Calculated properties

## Si dangling-bond defect of the Si_2O≡Si type near the interface of HfSiO4 on Si(001), 0.7 Å into the Si from interface 1, the upper (001) face of Si against HfSiO4, total charge 0, reaction: Si-H + HCl → Si-Cl + H2
HISS results
remark: one path at one site in one model; not checked against measurements
energy of the initial state relative to the neutral passivated site alone and HCl in the gas: 1.17 eV
energy of the transition state relative to the neutral passivated site alone and HCl in the gas: 2.00 eV
reaction energy from separated reactants to separated products: -0.35 eV

## an As dangling bond (backed by one As, one Ga and one In) near the interface of Al2O3 on As-terminated In0.5Ga0.5As(001), 1.3 Å into the In0.5Ga0.5As from interface 1, the upper As-terminated (001) face of In0.5Ga0.5As against Al2O3, total charge 0, reaction: among the atoms of As-H + HCl, a step that breaks As-H and As-H and forms H-H
r²SCAN+rVV10 results
remark: one path at one site in one model; not checked against measurements
energy of the initial state relative to the neutral passivated site alone and HCl in the gas: -1.14 eV
energy of the final state relative to the neutral passivated site alone and HCl in the gas: -0.38 eV